r²SCAN gives LiSi₂P₃ (space group #36) a bulk modulus K of 69 GPa. r²SCAN gives ZnBe₂O₃ (space group #36) a density of 4.42 g/cc, an energy relative to the most stable decomposition products of 20 meV per atom and a cohesive energy of the solid of 5.42 eV atom⁻¹. r²SCAN predicts that Zr₆SiSb₂ (space group #174) has a density of 6.91 g/cc, an energy relative to the most stable decomposition products of 100 meV per atom, a cohesive energy of the solid of 5.59 eV atom⁻¹ and an electronic DOS g(EF) of 0.37 per eV per atom. r²SCAN predicts that Y₄GaO₆(AsO₄) (space group #9) has a formation energy per atom of -3.08 eV atom⁻¹. r²SCAN predicts that CsAgPaAsSe₂ (space group #63) has a formation energy per atom of -1.19 eV atom⁻¹. r²SCAN gives the Ni₃Si₂ (100) surface (space group #63) (slab: large) a meta-GGA (r2SCAN) adsorption energy for *H of -0.74 eV. r²SCAN predicts that the Zr₂Ni₆Rh (021) surface (space group #12) has a workfunction of 4.09 eV. r²SCAN+rVV10 predicts that Hg₃GaF₆ (space group #166) has a me* of 0.59 m0. r²SCAN+rVV10 gives Sr₃TeSe₂ (space group #71) a formation energy per atom of -2.25 eV atom⁻¹. r²SCAN predicts that the Os₄ZnGa₆Si (010) surface (space group #3) (remark: may be polar) has a specific surface energy of 1.88 J/m2. r²SCAN with the RPA's correction gives a neutral vacant nitrogen site (Va_N) in Mn₄AlSi₃N₈ (space group #1) a N vacancy formation energy with RPA correction of 2.02 eV. HSE06 predicts that antipolar orthorhombic hafnium oxide has a theoretical band gap Eg of 5.97 eV. Experiment gives HfO2 (monoclinic, P21/c) a band gap of 5.7 eV. r²SCAN+rVV10 gives TcTeS (space group #216) a formation energy per atom of -0.60 eV atom⁻¹. r²SCAN+rVV10 predicts that the SrPb₂S₃ (131) surface (space group #12) has a VBM depth below vacuum of 4.59 eV. r²SCAN+rVV10 gives Nb₂MoO₆(SO₄)₂ (space group #2) a V/N of 13.0 Å3/atom. LDA predicts that LaPd₆Sn (space group #225) has a V/N of 16.2 Å3/atom. r²SCAN+rVV10 gives Pt₈Te (space group #164) a bulk modulus K of 84 GPa. r²SCAN gives Sr₂IrGa₃ (space group #187) a V/N of 24.7 Å3/atom. RPBE gives the Ni₄Zn₃Ge (110) surface (space group #229) (remark: on the NiZn side of (110), C next to Ni, O to Ni and Zn) a dissociative adsorption barrier of gas-phase CO₂ (RPBE) of 1.2 eV, an ETS for CO₂ dissociation in RPBE of 1.20 eV and a final-state energy EFS for CO₂ dissociation (adjacent fragments, RPBE) of 0.28 eV. r²SCANh gives La₇Cu₈GaO₁₆ (space group #12) a density of 5.52 g/cc. r²SCAN+rVV10 predicts that the (11-22) surface of Sr5Bi3 (space group P63/mcm) has a workfunction of 2.93 eV. PBE0 gives Sr₂HfSi₈O₂₀ (space group #97) a theoretical band gap Eg of 7.26 eV. r²SCAN+rVV10 gives Bi2SeS2 (space group R-3m) a formation energy per atom of -0.41 eV atom⁻¹. r²SCAN gives CsGdRu₄Si₄ (space group #123) (remark: the magnetic order is undecided) a maximum local magnetic moment of 7.05 μB, a volume magnetization μ0M of 0.00 T, a magnitude of the spin polarization at the Fermi level of 0.00 % and an E(lowest non-FM order) − E(FM) of -1 meV per magnetic atom. r²SCAN predicts that the Ga₈BiAs₇ (331) surface (space group #216) has a specific surface energy of 0.78 J/m2. r²SCAN+rVV10 predicts that K13Sc24S40 (space group P3m1) has a density of 2.75 g/cc, an energy relative to the most stable decomposition products of 36 meV per atom and an electronic DOS g(EF) of 0.18 per eV per atom. r²SCAN gives YHf15Ge16 (space group Cm) a density of 11.07 g/cc, an energy relative to the most stable decomposition products of 16 meV per atom, a cohesive energy of the solid of 5.75 eV atom⁻¹ and an electronic DOS g(EF) of 0.21 per eV per atom. r²SCAN+rVV10 gives SiB₆CP₆ (space group #160) a V/N of 11.5 Å3/atom. r²SCAN+U predicts that Ni8CrNb15O48 (space group P1) has a formation energy per atom of -2.57 eV atom⁻¹. r²SCAN gives CoV₃O₉ (space group #15) a formation energy per atom of -2.23 eV atom⁻¹. r²SCAN gives RuIrF6 (space group R-3) a density of 6.94 g/cc, an energy relative to the most stable decomposition products of 20 meV per atom and a cohesive energy of the solid of 4.03 eV atom⁻¹. RPBE predicts that the NiIr₇ (111) surface (space group #225) has an adsorption energy of atomic hydrogen at the GGA-RPBE level of -0.36 eV, a RPBE-calculated adsorption energy E_ads for OH of 0.46 eV and a RPBE adsorption energy of H relative to that of OH of -0.82 eV.